Calculated properties

* zinc-blende CoO in F-43m: r²SCAN+U vibrational Helmholtz free energy at 50 K 60 meV/atom, vibrational Helmholtz free energy at 100 K 58 meV/atom, vibrational Helmholtz free energy at 200 K 48 meV/atom, vibrational Helmholtz free energy at 298 K 29 meV/atom, vibrational Helmholtz free energy at 600 K -64 meV/atom, vibrational Helmholtz free energy at 1000 K -244 meV/atom
* trigonal Ca2SnBr6 in No. 162: r²SCAN+rVV10 vibrational Helmholtz free energy at 50 K 19 meV/atom, vibrational Helmholtz free energy at 100 K 11 meV/atom, vibrational Helmholtz free energy at 200 K -19 meV/atom, vibrational Helmholtz free energy at 298 K -60 meV/atom, vibrational Helmholtz free energy at 600 K -231 meV/atom, vibrational Helmholtz free energy at 1000 K -518 meV/atom
* rhombohedral NaNdSe2 in No. 166: r²SCAN+rVV10 vibrational Helmholtz free energy at 50 K 23 meV/atom, vibrational Helmholtz free energy at 100 K 18 meV/atom, vibrational Helmholtz free energy at 200 K -6 meV/atom, vibrational Helmholtz free energy at 298 K -41 meV/atom, vibrational Helmholtz free energy at 600 K -193 meV/atom, vibrational Helmholtz free energy at 1000 K -455 meV/atom
* trigonal Ta10Ga6N in No. 162: r2SCAN vibrational Helmholtz free energy at 50 K 34 meV/atom, vibrational Helmholtz free energy at 100 K 30 meV/atom, vibrational Helmholtz free energy at 200 K 12 meV/atom, vibrational Helmholtz free energy at 298 K -17 meV/atom, vibrational Helmholtz free energy at 600 K -147 meV/atom, vibrational Helmholtz free energy at 1000 K -378 meV/atom
* orthorhombic TaRuP in No. 62: r2SCAN vibrational Helmholtz free energy at 50 K 42 meV/atom, vibrational Helmholtz free energy at 100 K 39 meV/atom, vibrational Helmholtz free energy at 200 K 24 meV/atom, vibrational Helmholtz free energy at 298 K 0.0 meV/atom, vibrational Helmholtz free energy at 600 K -115 meV/atom, vibrational Helmholtz free energy at 1000 K -326 meV/atom
* BiO(IO3) in Pca21: r²SCAN+rVV10 vibrational Helmholtz free energy at 50 K 56 meV/atom, vibrational Helmholtz free energy at 100 K 53 meV/atom, vibrational Helmholtz free energy at 200 K 39 meV/atom, vibrational Helmholtz free energy at 298 K 17 meV/atom, vibrational Helmholtz free energy at 600 K -89 meV/atom, vibrational Helmholtz free energy at 1000 K -286 meV/atom
* gupeiite (triiron silicide): r2SCAN vibrational Helmholtz free energy at 50 K 44 meV/atom, vibrational Helmholtz free energy at 100 K 42 meV/atom, vibrational Helmholtz free energy at 200 K 30 meV/atom, vibrational Helmholtz free energy at 298 K 8 meV/atom, vibrational Helmholtz free energy at 600 K -98 meV/atom, vibrational Helmholtz free energy at 1000 K -298 meV/atom
* shandite-type Ni3Sn2S2 in R-3m: r2SCAN vibrational Helmholtz free energy at 50 K 32 meV/atom, vibrational Helmholtz free energy at 100 K 28 meV/atom, vibrational Helmholtz free energy at 200 K 8 meV/atom, vibrational Helmholtz free energy at 298 K -23 meV/atom, vibrational Helmholtz free energy at 600 K -159 meV/atom, vibrational Helmholtz free energy at 1000 K -398 meV/atom
* monoclinic silver hexafluorogermanate in No. 14: r2SCAN vibrational Helmholtz free energy at 50 K 47 meV/atom, vibrational Helmholtz free energy at 100 K 42 meV/atom, vibrational Helmholtz free energy at 200 K 24 meV/atom, vibrational Helmholtz free energy at 298 K -4 meV/atom, vibrational Helmholtz free energy at 600 K -128 meV/atom, vibrational Helmholtz free energy at 1000 K -349 meV/atom
* monoclinic LiAlP2S6 in No. 15: r²SCAN+rVV10 vibrational Helmholtz free energy at 50 K 53 meV/atom, vibrational Helmholtz free energy at 100 K 51 meV/atom, vibrational Helmholtz free energy at 200 K 40 meV/atom, vibrational Helmholtz free energy at 298 K 20 meV/atom, vibrational Helmholtz free energy at 600 K -81 meV/atom, vibrational Helmholtz free energy at 1000 K -271 meV/atom
* tetragonal CuZn2AlS4 in No. 121: r2SCAN vibrational Helmholtz free energy at 50 K 43 meV/atom, vibrational Helmholtz free energy at 100 K 40 meV/atom, vibrational Helmholtz free energy at 200 K 25 meV/atom, vibrational Helmholtz free energy at 298 K 1 meV/atom, vibrational Helmholtz free energy at 600 K -114 meV/atom, vibrational Helmholtz free energy at 1000 K -325 meV/atom
* tetragonal Sr4Bi2O in No. 107: r²SCAN+rVV10 vibrational Helmholtz free energy at 50 K 21 meV/atom, vibrational Helmholtz free energy at 100 K 14 meV/atom, vibrational Helmholtz free energy at 200 K -14 meV/atom, vibrational Helmholtz free energy at 298 K -54 meV/atom, vibrational Helmholtz free energy at 600 K -219 meV/atom, vibrational Helmholtz free energy at 1000 K -497 meV/atom